{"formula": "Fe2O3", "sg": "R-3c", "case": "biaxial ε∥ = +1.5%, (10-10) plane", "xc": "GGA-PBEsol", "lattice constant c [Å]": 13.41, "density [g/cm³]": 6.209, "mean distance to the nearest neighbour [Å]": 1.873, "shortest distance from O to its first shell of neighbours [Å]": 1.869, "longest distance from O to its first shell of neighbours [Å]": 1.956, "strain normal to the (10-10) plane [%]": -2.048, "measured": "unstrained Fe2O3 (trigonal, R-3c): density = 5240 kg/m³ (293 K)"}